LAK on r2SCAN geometries predicts that an O atom (bonded to 2 In and 2 Zn; 3.93 Å from the defect) at an O vacancy holding two H (charge +2; as one H on metal and a hydroxyl; the missing O was bonded to 1 In, 1 Ga and 2 Zn; nearest metals Ga at 1.9 Å, Zn at 2.0 Å, Zn at 2.2 Å, In at 3.1 Å and Ga at 3.5 Å) in amorphous In-Ga-Zn oxide (In:Ga:Zn = 1:3:6) (remark: such values missed their lab check; a learned potential made the glass; the sign means little, as η is near 1) has a ¹⁷O quadrupole coupling C_Q (eQV_zz/h) of -1.31 MHz.
HSE06 ΔSCF on r2SCAN+rVV10 geometries gives a Cl atom (bonded to B) of intact adsorbed BCl3 on bare α-Al2O3(0001) (coverage 0.73 per nm²) (remark: not checked against measurements; at best metastable, as a reacted form is lower; a bond of the surface opens) a Cl 2p3/2 core-electron binding energy shift (ΔCEBE) relative to Cl bound to B in an isolated BCl3 molecule of -1.86 eV.